Computed values

compound & symmetry & system & theory & result \\
\hline
CuGaS2:Cd ([Cd] = 10^20.5 cm⁻³, growth temperature 900 °C, anion share 1, Cu share 1) & - & - & VASP (PBEsol with hybrid band edges) & log10 of the p-type carrier density in 1/cm³ 16.94; log₁₀ solid solubility (cm⁻³) 20.77; supersaturation expressed as a chemical potential difference -0.0699 eV \\
Ba2NiMnO6 & P-3m1, No. 164 & neutral O vacancy (V_O) & r²SCAN+U & change in total cell magnetization due to one vacancy 2 Bohr magnetons \\
BaAuBe & P63/mmc & - & r²SCAN+rVV10 & volume per atom 24.9 Å³/atom \\
Tm2Ni4InGa & Pmm2, No. 25 & - & r2SCAN & density ρ 9.65 g/cc; decomposition energy (negative if stable) 27 meV per atom; total DOS at the Fermi energy 0.59 per eV per atom \\